GeSi₂ [#141]
functional: DFT-r2SCAN
E_f: 0.0 eV atom⁻¹

SiN [#36]
functional: DFT-r2SCAN
E_f: -1.0 eV atom⁻¹